First-principles data

Formula; Space group; Method; Energy of mixing ΔE_mix (reference states: GaSb and InSb, both in space group F4̄3m) [meV/atom]
InGa3Sb4; P-43m; DFT (r2SCAN); 15.11